* magnesium tantalum boride MgTa$_3$B$_8$ (space group P6/mmm): BLYP near-Fermi-level density of states (DOS, window half-width ≈ 0.4 eV) 0.291 states/eV per atom
* Be$_2$TeO (space group P$\bar{4}$m2): r²SCAN near-Fermi-level density of states (DOS, window half-width ≈ 0.4 eV) 0.110 states/eV per atom
* AlB2-type ZrB$_2$: r²SCAN+rVV10 near-Fermi-level density of states (DOS, window half-width ≈ 0.4 eV) 0.103 states/eV per atom
* Ba-Pt-Zn-In compound BaPtZnIn (space group Cm): GGA-PBEsol near-Fermi-level density of states (DOS, window half-width ≈ 0.4 eV) 0.574 states/eV per atom
* Ta-Ni compound TaNi$_3$ (space group Fmmm): HSE near-Fermi-level density of states (DOS, window half-width ≈ 0.4 eV) 0.257 states/eV per atom
* lead germanide Pb$_3$Ge$_5$ (space group Pmm2): HSE near-Fermi-level density of states (DOS, window half-width ≈ 0.4 eV) 0.147 states/eV per atom
* Ti-Mg compound Ti$_2$Mg (space group C2/m): r²SCAN (remark: doubtful: the average over energy may be far from the value at the Fermi level itself, and can even change the other way) near-Fermi-level density of states (DOS, window half-width ≈ 0.4 eV) 0.647 states/eV per atom
* TiNbMoGa (space group Cmm2): r²SCAN near-Fermi-level density of states (DOS, window half-width ≈ 0.4 eV) 0.478 states/eV per atom
* Y6AlCr2N3 (space group C2/m): LDA (remark: not the ground state) near-Fermi-level density of states (DOS, window half-width ≈ 0.4 eV) 0.737 states/eV per atom, spin polarisation in the vicinity of the Fermi level -0.05 %, highest spin moment of any atom 3.690 μ_B
* Ba2Bi3 (space group C2/m): optPBE-vdW near-Fermi-level density of states (DOS, window half-width ≈ 0.4 eV) 0.456 states/eV per atom
* NiAs-type PtBi: WC near-Fermi-level density of states (DOS, window half-width ≈ 0.4 eV) 0.488 states/eV per atom
* manganese zinc gallium germanide Mn$_4$Zn$_3$GaGe$_4$ (space group Amm2): r²SCAN near-Fermi-level density of states (DOS, window half-width ≈ 0.4 eV) 0.445 states/eV per atom, spin polarisation in the vicinity of the Fermi level -8.32 %, highest spin moment of any atom 2.751 μ_B
* titanium sulfide Ti$_2$S$_3$ (space group Immm): r²SCAN near-Fermi-level density of states (DOS, window half-width ≈ 0.4 eV) 0.592 states/eV per atom, highest Γ-point phonon frequency of the simulation cell 385.7 cm^-1
* Al-Ru compound AlRu (space group P2$_1$/m), on the lattice of AlCu: GGA-PBEsol (remark: doubtful: a control may not isolate what it is meant to, or may not be quite as described) near-Fermi-level density of states (DOS, window half-width ≈ 0.4 eV) 0.753 states/eV per atom, direction-averaged Drude plasma frequency 4.994 eV, ρ$_{0λ}$ averaged over transport directions 8.565 10⁻¹⁶ Ω m²
* Mn-Rh-Al compound MnRh$_2$Al$_3$ (space group P4/mmm): rMS-RPBEl near-Fermi-level density of states (DOS, window half-width ≈ 0.4 eV) 0.345 states/eV per atom, spin polarisation in the vicinity of the Fermi level -3.31 %, highest spin moment of any atom 2.471 μ_B
* vanadium iron oxide VFe$_3$O$_6$ (space group R3): BEEF-vdW (remark: not the ground state) near-Fermi-level density of states (DOS, window half-width ≈ 0.4 eV) 0.653 states/eV per atom, spin polarisation in the vicinity of the Fermi level -90.72 %, highest spin moment of any atom 3.853 μ_B, E$_{mix}$ (ref. Fe$_2$O$_3$ and V$_2$O$_3$, both R$\bar{3}$c) -86.10 meV atom⁻¹
* Pt-Sn compound Pt$_5$Sn (space group P$\bar{1}$): GGA-PBEsol near-Fermi-level density of states (DOS, window half-width ≈ 0.4 eV) 0.795 states/eV per atom
* In$_5$P$_2$AsNSb (space group Cm): r²SCAN+SOC near-Fermi-level density of states (DOS, window half-width ≈ 0.4 eV) 0.057 states/eV per atom
* Ti3P4 (space group Pnma): HSE12 near-Fermi-level density of states (DOS, window half-width ≈ 0.4 eV) 0.249 states/eV per atom
* Y-Rh compound YRh (space group P2$_1$/m): BLYP near-Fermi-level density of states (DOS, window half-width ≈ 0.4 eV) 0.436 states/eV per atom
* Ga$_2$NP (space group Cm): rVV10 near-Fermi-level density of states (DOS, window half-width ≈ 0.4 eV) 0.084 states/eV per atom, highest Γ-point phonon frequency of the simulation cell 538.0 cm^-1
* calcium niobium oxide Ca$_5$NbO$_6$ (space group C2/m), +2.4% uniaxial strain along [100]: r²SCAN near-Fermi-level density of states (DOS, window half-width ≈ 0.4 eV) 0.513 states/eV per atom, E$_{strained}$ − E$_{unstrained}$ 4.410 meV atom⁻¹, tension-positive uniaxial stress 4.494 GPa
* Ta$_2$CSeS (space group Cm): r²SCAN+rVV10 near-Fermi-level density of states (DOS, window half-width ≈ 0.4 eV) 0.216 states/eV per atom
* V-Cr compound V$_3$Cr$_2$ (space group Fmmm): rev-vdW-DF2 near-Fermi-level density of states (DOS, window half-width ≈ 0.4 eV) 1.200 states/eV per atom